Simulation summary

According to r2SCAN+rVV10, HfNiTe (space group Cmcm, #63) has an electrons per atom (filled shells, Te 5p) of 4.3 and a band centre from the Fermi level (filled shells, Te 5p) of -3.43 eV.

At the r2SCAN+U level, Fr2VOF4·H2O (space group C2/c, #15) shows an electrons per atom (filled shells, V 3d) of 2.9, a band centre from the valence band top (filled shells, V 3d) of -3.35 eV, an electrons per atom (filled shells, O 2p) of 4.9, a band centre from the valence band top (filled shells, O 2p) of -4.07 eV, an electrons per atom (filled shells, H 1s) of 0.3 and a band centre from the valence band top (filled shells, H 1s) of -8.64 eV.

According to r2SCAN+rVV10, Au2PdSb6 (space group P-31m, #162) has an electrons per atom (filled shells, Pd 4d) of 9.3, a band centre from the Fermi level (filled shells, Pd 4d) of -3.68 eV, an electrons per atom (filled shells, Au 5d) of 9.5, a band centre from the Fermi level (filled shells, Au 5d) of -5.55 eV, an electrons per atom (filled shells, Sb 5s) of 1.8 and a band centre from the Fermi level (filled shells, Sb 5s) of -9.41 eV.

At the r2SCAN+rVV10 level, BaAgTaSe4 (space group P21/m) shows an electrons per atom (filled shells, Ag 4d) of 9.8, a band centre from the valence band top (filled shells, Ag 4d) of -3.41 eV, an electrons per atom (filled shells, Ba 5p) of 6.0, a band centre from the valence band top (filled shells, Ba 5p) of -13.09 eV, an electrons per atom (filled shells, Ta 5d) of 3.8 and an electrons per atom (filled shells, Se 4p) of 4.7.

According to r2SCAN meta-GGA, Mn2Al5Ge5 (space group Cmcm) has an electrons per atom (filled shells, Ge 4p) of 3.0 and a band centre from the Fermi level (filled shells, Ge 4p) of -3.68 eV.

According to r2SCAN meta-GGA, GaIr2CaP (space group P4/nmm, #129) has an electrons per atom (filled shells, P 3p) of 3.6 and a band centre from the Fermi level (filled shells, P 3p) of -5.87 eV.

According to r2SCAN meta-GGA, Sc8C3NSe3 (space group R-3m, #166) has an electrons per atom (filled shells, Se 4p) of 4.7 and a band centre from the Fermi level (filled shells, Se 4p) of -4.29 eV.

According to r2SCAN meta-GGA, TiCu3Au4 (space group Pmma) has an electrons per atom (filled shells, Ti 3d) of 2.9, a band centre from the Fermi level (filled shells, Ti 3d) of -2.45 eV, an electrons per atom (filled shells, Cu 3d) of 9.8, a band centre from the Fermi level (filled shells, Cu 3d) of -2.67 eV, an electrons per atom (filled shells, Au 5d) of 9.7 and a band centre from the Fermi level (filled shells, Au 5d) of -5.20 eV.

At the r2SCAN meta-GGA level, Au4CuPd4 (space group I4/mmm, #139) shows an electrons per atom (filled shells, Pd 4d) of 9.4, a band centre from the Fermi level (filled shells, Pd 4d) of -2.13 eV, an electrons per atom (filled shells, Cu 3d) of 9.8, a band centre from the Fermi level (filled shells, Cu 3d) of -2.00 eV, an electrons per atom (filled shells, Au 5d) of 9.7 and a band centre from the Fermi level (filled shells, Au 5d) of -4.15 eV.

According to r2SCAN meta-GGA, La2AuSi (space group P21/m) has an electrons per atom (filled shells, La 5d) of 2.1, a band centre from the Fermi level (filled shells, La 5d) of -2.09 eV, an electrons per atom (filled shells, La 4f) of 0.2, a band centre from the Fermi level (filled shells, La 4f) of -1.70 eV, an electrons per atom (filled shells, Au 5d) of 9.5 and a band centre from the Fermi level (filled shells, Au 5d) of -5.08 eV.

At the r2SCAN meta-GGA level, Pd6CuGa (space group P4/mmm) shows an electrons per atom (filled shells, Pd 4d) of 9.3, a band centre from the Fermi level (filled shells, Pd 4d) of -2.71 eV, an electrons per atom (filled shells, Cu 3d) of 9.7, a band centre from the Fermi level (filled shells, Cu 3d) of -2.18 eV, an electrons per atom (filled shells, Ga 4s) of 1.2 and a band centre from the Fermi level (filled shells, Ga 4s) of -6.92 eV.

According to r2SCAN meta-GGA, Y2IrSi3 (space group Fmmm) has an electrons per atom (filled shells, Y 4d) of 2.0, a band centre from the Fermi level (filled shells, Y 4d) of -2.67 eV, an electrons per atom (filled shells, Ir 5d) of 8.2, a band centre from the Fermi level (filled shells, Ir 5d) of -2.86 eV, an electrons per atom (filled shells, Si 3p) of 3.0 and a band centre from the Fermi level (filled shells, Si 3p) of -3.52 eV.

According to r2SCAN+rVV10, Y3BBi (space group Cmmm) has an electrons per atom (filled shells, Y 4d) of 2.0, a band centre from the Fermi level (filled shells, Y 4d) of -2.01 eV, an electrons per atom (filled shells, B 2p) of 2.6, a band centre from the Fermi level (filled shells, B 2p) of -1.51 eV, an electrons per atom (filled shells, Bi 6s) of 1.7 and a band centre from the Fermi level (filled shells, Bi 6s) of -11.25 eV.

According to r2SCAN+U, CsCuScF6 (space group Imma) has an electrons per atom (filled shells, Cs 5p) of 6.0, a band centre from the valence band top (filled shells, Cs 5p) of -6.12 eV, an electrons per atom (filled shells, Cu 3d) of 9.1, a band centre from the valence band top (filled shells, Cu 3d) of -2.83 eV, an electrons per atom (filled shells, Sc 3d) of 1.0 and a band centre from the valence band top (filled shells, Sc 3d) of -3.76 eV.

At the r2SCAN meta-GGA level, Ru2Zn3La4Sr6O20 (space group P1, #1) shows an electrons per atom (filled shells, La 5d) of 1.2, a band centre from the valence band top (filled shells, La 5d) of -2.83 eV, an electrons per atom (filled shells, La 4f) of 0.2, a band centre from the valence band top (filled shells, La 4f) of -1.99 eV, an electrons per atom (filled shells, Zn 3d) of 9.9 and a band centre from the valence band top (filled shells, Zn 3d) of -4.93 eV.

At the r2SCAN+rVV10 level, Tl5GaBr6 (space group C2/m) shows an electrons per atom (filled shells, Tl 6s) of 1.9, a band centre from the valence band top (filled shells, Tl 6s) of -4.12 eV, an electrons per atom (filled shells, Tl 6p) of 0.8, an electrons per atom (filled shells, Ga 4s) of 1.9, a band centre from the valence band top (filled shells, Ga 4s) of -3.21 eV and an electrons per atom (filled shells, Ga 4p) of 0.9.